Crystal; Symmetry; System; Functional; Remark; Energy per unit cross-sectional area to cleave into two relaxed surfaces [J/m^2]
cubic Cu; Fm-3m, no. 225; cleavage through a sheet of As on Cu sites in the (111) plane, As coverage 4.52 atoms nm⁻² or 1 per 4 primitive 1×1 cells, no net cell charge, cleavage through a 2.06 Å interlayer gap; RPBE on rescaled r2SCAN geometries; not checked against measurements; 1.56